NiIn3V4O16 (P-1, No. 2), element: O by r2SCAN+U -> energy of a vacancy of O in a face -0.92 eV
TaVSiO7 (P213, No. 198), element: O by r²SCAN -> energy of a vacancy of O in a face 3.11 eV
Sr3CrO5 (P4/ncc, No. 130), element: O by r2SCAN+U -> energy of a vacancy of O in a face 3.48 eV
MnGeO4 (Cmmm, No. 65), element: O by r2SCAN+U -> energy of a vacancy of O in a face 1.40 eV